First-principles data

1. Au-Tl-Pb compound Au₂TlPb₃ (#115): DFT-r2SCAN formation energy from the elements -0.05 eV per atom
2. BaCdSbH (#156): DFT-r2SCAN formation energy from the elements -0.77 eV per atom
3. Zr₄V₃O₉(PO₄)₃(P₂O₇) (#2): DFT-r2SCAN formation energy from the elements -2.87 eV per atom
4. mercury zirconium fluoride Hg₃ZrF₆ (#148): rev-vdW-DF2 formation energy from the elements -2.38 eV per atom
5. K₂Pb₂Ge₂O₇ (#147): DFT-HSE06 formation energy from the elements -1.62 eV per atom
6. Ba₃I₅Cl (#38): r2SCAN+rVV10 formation energy from the elements -2.26 eV per atom
7. KAs₄O₆I (#191): r2SCAN+rVV10 formation energy from the elements -1.40 eV per atom
8. scandium palladium phosphide ScPdP (#216): r2SCAN+rVV10 formation energy from the elements -1.13 eV per atom